Computed values

formula  symmetry  system  theory  remark  result
B-O bond of B(OH)F-OSi(OH)3 (model cluster of borosilicate glass) cleaved in water by HF with added H3PO4  -  associative reaction path, 1 M etchant as a preformed complex, 3 added explicit waters  LC-ωPBE-D3(BJ)/SMD//B3LYP-D4  this method missed its lab check; the change with temperature is unreliable; rough, as its top isn't a saddle  log10 of the Eyring rate per bond in s⁻¹ (80 °C, 1 mol/L of preassociated etchant) 5.1; log10 of the Eyring rate per bond in s⁻¹ (160 °C, 1 mol/L of preassociated etchant) 4.8
aqueous-phase [Sc(C2O4)(OH)(H2O)4]  -  pentagonal bipyramidal, singlet, ligand bound by 2 carboxyl O; ligand, in any protonation state: oxalate  B3LYP-D4/C-PCM with no outer waters  -  highest harmonic wavenumber 3844 cm-1
amorphous-phase GeO2  -  reaction Ge-O + HBr → Ge-Br + H-O of one molecule with one Ge-O bond, scissile bond of 1.74 Å chosen to give a low-energy product, attacked Ge center 4-fold coordinated by O, departing O 2-fold by Ge with a bond angle of 136°  r2SCAN+rVV10  barely checked against measurements; a learned potential made the glass; probably about 0.2 eV too low, to judge by coupled cluster on molecules; the attacked bond doesn't fully break  transition-state energy (relative to the free gas and the empty glass) 0.11 eV; activation barrier (from the molecule's lowest state beside the bond) 0.55 eV
reaction TaH3Cp2(g) + 2 SiH4(g) → TaSi2(s) + 2 CpH(g) + 9/2 H2(g)  -  -  r2SCAN+rVV10//rev-vdW-DF2  this method missed its lab check, putting depositions too far uphill  electronic reaction energy -0.42 eV; reaction free energy with each gas at 1 bar (200 °C) -2.56 eV; reaction free energy with each gas at 1 bar (300 °C) -2.99 eV; reaction free energy with each gas at 1 bar (400 °C) -3.42 eV
clean Cu(111) surface  -  O atom (in C10H14CuO4; bonded to C, and to Cu of the surface; one of 2 alike) of the adsorbed product of the step Cu(acac)2 → Cu(acac)* + acac*, surface coverage 1.14 nm⁻²  RPBE ΔSCF on r2SCAN+rVV10 geometries  not checked against measurements; the product may have lower forms  core-level O 1s binding-energy shift (relative to O bonded to 2 H in gaseous H2O, after adding the adsorbate-free surface's work function) -4.47 eV
the aqueous cleavage of the Si-Si bond of SiF3-SiH2OH (a cluster model of silicon) by OH⁻  -  3 further explicit waters, etchant at 1 mol/L, associative path  PBE0-D3(BJ)/SMD//B3LYP-D4  this method missed its lab check  Gibbs energy of the product complex relative to the separated reactants (25 °C) -173.9 kJ/mol
ordered Ga0.875Al0.125As  No. 216  point defect Ag_{i}, ordered structure, atoms exchanged with the bulk elements  r2SCAN with HSE06 band edges  a lower state may be missing; not checked against measurements  formation energy with Fermi level in mid gap 2.11 eV; most stable charge with Fermi level in mid gap 1 e
amorphous In-Ga-Zn-O (In:Ga:Zn = 1:1:2)  -  O atom (bonded to 1 Ga and 3 Zn; 3.42 Å from the defect) at an O vacancy (charge +2; the missing O was bonded to 4 Zn; nearest metals Zn at 2.2 Å, Zn at 2.5 Å, Zn at 2.6 Å, Ga at 3.3 Å and Ga at 3.6 Å)  HSE06 on r2SCAN geometries  such values missed their lab check; a learned potential made the glass  quadrupole coupling C_Q of ¹⁷O 2.69 MHz
V_O + N near the interface of a-Al2O3 on a-InGaZnO4  -  0.7 Å into the a-InGaZnO4 from interface 2  HISS  one site in one model; shallow levels aren't counted; the passivant doesn't stay bonded at the defect; includes a wider rearrangement of the stack; a more oxidized form may be more stable; its depth differs with its charge  stable charge with the Fermi level at the VBM of amorphous InGaZnO4 5 e
amorphous Ga-Zn oxide (Ga:Zn = 1:2)  -  O atom (bonded to 4 Zn; 2.74 Å from the defect) at interstitial H (charge -1; as a hydroxyl; nearest metals Zn at 2.4 Å, Zn at 2.4 Å, Zn at 2.4 Å, Zn at 2.7 Å and Ga at 2.9 Å)  HSE06 on r2SCAN geometries  such values missed their lab check; a learned potential made the glass; it may ionize in a larger cell; metals trap two of the electrons, and in HSE06 such forms are almost never as stable as charge +1; includes a lasting rearrangement of the glass  quadrupole coupling C_Q of ¹⁷O 4.71 MHz
the reaction SiClI3* → SiI3* + Cl* on Mo/Si-terminated tetragonal MoSi2(110)  -  -  rev-vdW-DF2  this method missed its lab check  activation barrier from the adsorbed reactant 0.53 eV; energy of the transition state relative to the gas-phase reactant -2.62 eV
aqueous oxidation of the Ge-H bond of GeH2(GeH3)-H (a cluster model of germanium) by peracetic acid with HF  -  +3 explicit H2O, [preassociated etchant] = 1 M, one-step oxidation  ωB97M-V/SMD//B3LYP-D4  this method missed its lab check; B3LYP-D4 and ωB97M-V disagree, so the saddle may be misplaced; probably too high, as this functional overestimates saddles with a long O-O bond; ωB97M-V's barriers for Ge and SiGe are far above those from measured etch rates  gas-phase electronic part of the Gibbs energy barrier at 25 °C 104.5 kJ/mol; continuum solvation part of the Gibbs energy barrier at 25 °C -13.8 kJ/mol; zero-point part of the Gibbs energy barrier at 25 °C -6.5 kJ/mol; thermal enthalpy part of the Gibbs energy barrier at 25 °C 3.1 kJ/mol; entropic (-TΔS) part of the Gibbs energy barrier at 25 °C 44.0 kJ/mol
tetragonal polymorph of ZrO2 (P42/nmc) with 12.5% of its cation sites taken by Sc and 6.25% by W  -  relaxed lattice parameters and positions (zero stress), one Zr26Sc4W2O64 SQS, no configurational averaging  r2SCAN+rVV10  -  volume per cation site 33.52 Å³
amorphous In-Ga-Zn oxide (In:Ga:Zn = 5:1:6)  -  O atom (bonded to 4 In; 3.27 Å from the defect) at an O vacancy holding one H (charge -1; as H on metal; the missing O was bonded to 4 In; nearest metals In at 1.5 Å, In at 2.1 Å, In at 2.2 Å, In at 2.5 Å and Zn at 3.7 Å)  LAK on r2SCAN geometries  such values missed their lab check; a learned potential made the glass; it may ionize in a larger cell; metals trap two of the electrons, and in HSE06 such forms are almost never as stable as charge +1  quadrupole coupling C_Q of ¹⁷O 2.06 MHz
amorphous indium gallium oxide with an atomic In:Ga ratio of 1:2  -  O atom (bonded to 2 In and 2 Ga; 2.42 Å from the defect) at an O vacancy holding one H (charge -1; as H on metal; the missing O was bonded to 1 In and 2 Ga; nearest metals Ga at 1.5 Å, In at 1.6 Å, Ga at 2.3 Å, Ga at 3.3 Å and In at 3.4 Å)  r2SCAN  not checked against measurements; a learned potential made the glass; metals trap two of the electrons, and in HSE06 such forms are almost never as stable as charge +1; without the cell's charged background, about 0.2 eV higher per unit of positive charge; with the core hole its sign may differ  initial-state O 1s binding-energy shift (relative to its element's mean in the defect-free film) -0.09 eV; initial-state O 1s binding-energy shift (relative to the same atom without the defect) -0.48 eV
F-43m GaSb host with selenium incorporated at 3.12% of the antimony lattice positions (5.5×10²⁰ cm⁻³)  -  periodically repeated neutral impurity, at the pure host's r2SCAN+rVV10 lattice constants, SOC not included  LAK on r2SCAN geometries  not checked against measurements  energy of the conduction valley at L relative to the band edge (undoped host) 0.126 eV; change on doping in the energy of the conduction valley at L relative to the band edge 0.067 eV; energy of the conduction valley at 0.81 of the way from Γ to X relative to the band edge (undoped host) 0.455 eV; change on doping in the energy of the conduction valley at 0.81 of the way from Γ to X relative to the band edge 0.119 eV
wurtzite GaN  -  (V_{N}–Ca_{Ga}) defect complex, charge 0, atom: Ga with 3 N at 1.92 to 1.96 Å, 1.9 Å from the defect  r2SCAN  the vacancy's electrons may be shared out unevenly  Bader charge of Ga (ground state) 1.14 e; change in the Bader charge of Ga (from the perfect crystal) -0.47 e
amorphous In-Ga-Zn-O (In:Ga:Zn = 3:1:1)  -  O atom (bonded to 2 In, 1 Ga and 1 Zn; 3.54 Å from the defect) at an O vacancy (charge +2; the missing O was bonded to 2 In and 2 Zn; nearest metals Zn at 2.1 Å, In at 2.2 Å, In at 2.4 Å, Zn at 3.1 Å and In at 3.8 Å)  HSE06 on r2SCAN geometries  such values missed their lab check; a learned potential made the glass  quadrupole coupling C_Q of ¹⁷O 1.25 MHz
S replacing a dangling-bond N atom whose three back-bonds go to Ga, near the SiO2/GaN interface on the polar faces of GaN  -  SiO2/GaN interface 2, nitrogen-polar (000-1) orientation of the GaN, 1.1 Å into the GaN  TASK  one site in one model; one charge is only metastable; the same calculation in HSE06 missed its lab check  transition level above valence band of GaN (+1/0) -0.14 eV
the reaction SiCl2* → SiCl* + Cl* on Si-terminated Mo3Si(110) precovered with 14.8 Si per nm²  -  1.35 nm² cell  r2SCAN+rVV10//rev-vdW-DF2  the same calculation in rev-vdW-DF2 missed its lab check on clean surfaces' barriers; an adsorbed state may be short-lived; the layer has a lower arrangement that the search missed  activation barrier from the adsorbed reactant 0.48 eV
oxygen vacancy near the a-Y2O3/a-SiO2 interface  -  3.0 Å deep in the a-SiO2 layer measured from interface 1, bonded to 2 Si  HSE06  one site in one model; a nearby site is lower; a lower state of another sort isn't counted; includes a wider rearrangement of the stack; not converged with the cell's size; this method missed its lab check  transition level above valence band of amorphous Y2O3 (+2/0) 1.88 eV; transition level below conduction band of amorphous Y2O3 (+2/0) 3.27 eV; transition level above valence band of amorphous SiO2 (+2/0) 3.30 eV; transition level below conduction band of amorphous SiO2 (+2/0) 4.17 eV
a single Ag adatom on Co(0001) under 1.5% of biaxial compression  -  -  r2SCAN+rVV10  not checked against measurements  hopping diffusion barrier in the easiest direction 0.034 eV
a free-standing (111) film of 6 cation layers cut from polar orthorhombic (Pca21) Hf0.5Zr0.5O2  -  polar axis c, Hf and Zr in alternate planes, with 1 × (OH⁻ added on the positive face and H⁺ added on the negative face), doped with 2 N for O and 1 O vacancy per 45 Å² cell, dopants in the outermost cation layer at the polarization's negative face  PBEsol on r2SCAN+rVV10 geometries  the same calculation in r2SCAN+rVV10 missed its lab check; includes a lasting rearrangement of the host  segregation energy from the film's middle (negative if favorable) -0.603 eV per N
the reactant complex of the gas-phase protolysis NbCl5 + CH3SH → Nb(CH3S)Cl4 + HCl  -  singlet  ωB97M-V//ωB97X-D3(BJ)  not checked against measurements  enthalpy at 298 K relative to the separated reactants -67.1 kJ/mol